Simulation summary

F on O's site in amorphous InGaZnO4 (at an O site originally bonded to Zn at 1.91 Å, In at 2.09 Å, In at 2.18 Å, In at 2.27 Å) was studied in HISS (remark: a learned potential made the glass; not checked against measurements; one site in one model), where its O vacancy filling energy relative to ½F$_2$ (q = 0 empty, q = +1 filled, E$_F$ at the CBM, negative if exothermic) equals -3.95 eV and its O vacancy filling energy relative to ½F$_2$ (q = +2 empty, q = +1 filled, E$_F$ at the CBM, negative if exothermic) equals -5.93 eV.